DFT results

r2SCAN+rVV10 predicts that a 2D form of MoSeTe (remark: doubtful) has a density of states within about 0.2 eV of the Fermi level of 0.165 states/eV per atom.

PBE0@PBE predicts that SnGe₂N₄ [P2₁/m] (-1% biaxial strain in the (100) plane) has a calculated band gap of 3.3 eV.

PBEsol gives anatase-type ZrO₂ (remark: doubtful) a hole mass (harmonic mean over directions) of 1.179 m_e.

MACE-MPA-0 (machine-learned potential) gives In₂Ga₂AlP₅ [R3m] a lowest optical phonon at the zone centre (negative if imaginary) of 45.55 cm⁻¹.

HSE06 gives rutile (TiO₂) (+0.75% uniaxial strain along [001]) (remark: doubtful: it includes the strain energy of another functional's geometry) an energy relative to the unstrained cell of 0.279 meV/atom.

HSE06@PBE predicts that HfZrSSe₃ [P3m1] has a calculated smallest direct gap of 1.977 eV.

PBE predicts that Pb2CdS3 [P-3m1] (remark: without LO-TO splitting) has a highest zone-center phonon of 234 cm⁻¹.

PBE predicts that NbMoSi₄ [Cmme] has a formation energy of -0.5 eV per atom.

PET-OMAD-S (machine-learned potential) predicts that Hg₅S₃Se₂ [I4̄m2] has a formation energy of -0.2 eV per atom.

PBE+D3(BJ) gives Sb4S3Te3 [C2/m] a volume of 28 Å³ per atom.

GFN1-xTB (tight binding) predicts that PbGe7 [Pmm2] (remark: without LO-TO splitting) has a highest zone-center phonon of 237 cm⁻¹.

PBEsol predicts that TbCo2Ni3 [Cmmm] (+2% biaxial strain in the (100) plane, other dimensions held) has a mean distance to the nearest neighbour of 2.458 Å, a shortest distance from Tb to its first shell of neighbours of 2.765 Å and a longest distance from Tb to its first shell of neighbours of 3.164 Å.

PBEsol gives GaAlAsP [Pmm2] (at 4.5 GPa) a lattice constant a of 3.865 Å, a lattice constant b of 3.869 Å, a lattice constant c of 5.464 Å, a density of 4.117 g/cm³, a mean distance to the nearest neighbour of 2.353 Å and a shortest distance from P to its first shell of neighbours of 2.338 Å.

PBEsol gives MnRuCo₂Sn₂ [P3̄m1] (remark: doubtful: it includes the strain energy of another functional's geometry) a formation energy of -0.1 eV per atom.

PBEsol gives Mo₂Re₂ZnAl [Cm] (+3.6% biaxial strain in the (100) plane) a volume of 15 Å³ per atom.

PBEsol gives LiCo₂GaO₄ [C2/m] (+3% biaxial strain in the (001) plane) a volume of 10 Å³ per atom.